Computed values

We ran optB88-vdW//rev-vdW-DF2 on cyclo[CCCHCHCH]* → cyclo[CCCCHCH]* + H* on Al/Ir-terminated IrAl(110) (remark: not checked against measurements) and found that its energy change of the surface reaction, each species adsorbed on its own is 1.35 eV. We ran one-shot HSE06 on r2SCAN+rVV10 orbitals and geometries on a slab model of the monoclinic Hf0.5Zr0.5O2 (001) surface (P21/c, free-standing, 6 cation layers) (Hf and Zr ordered on alternate planes, 2 peroxide-forming O added to each side of the 27 Å² slab cell) (remark: not checked against measurements) and found that its surface energy per unit area (mean of both faces, relative to the crystal and free O2 at 0 K) is 2.08 J m⁻², its energy above the monoclinic bulk (space group P21/c), with O2 referenced to the free molecule at 0 K is 576.4 meV per cation, its E_rel of the parent crystal (reference: bulk monoclinic P21/c) is 0.1 meV per cation, its adsorption energy per O atom as peroxide, relative to the bare film and O2 (negative if favorable) is 0.448 eV and its change in ionization potential relative to the bare film (from the bulk VBM, averaged over both surfaces) is 1.15 eV.